Simulation summary

Crystal  Symmetry  Case  Theory  Remark  Result
cubic V4ZnSe8  #216  temperature: 300  Boltzmann equation in r²SCAN  without scattering by spins  Tr(κ_L)/3 (r2SCAN, T = 300 K) 8.8 W/(m·K); lowest directional κ_L at 300 K (r2SCAN, phonon BTE) 8.76 W/(m·K); max-to-min anisotropy ratio of the phonon thermal conductivity at 300 K from r²SCAN BTE calculations 1.00
rhombohedral In11AuRb6Cs2  #167  temperature: 300  Boltzmann equation in r²SCAN  -  Tr(κ_L)/3 (r2SCAN, T = 300 K) 0.26 W/(m·K); lowest directional κ_L at 300 K (r2SCAN, phonon BTE) 0.25 W/(m·K); max-to-min anisotropy ratio of the phonon thermal conductivity at 300 K from r²SCAN BTE calculations 1.02; r2SCAN BTE mode-averaged phonon linewidth normalized by frequency at 300 K 5.15 %; relative coherence contribution to the lattice thermal conductivity at 300 K (BTE, r2SCAN) 30.24 %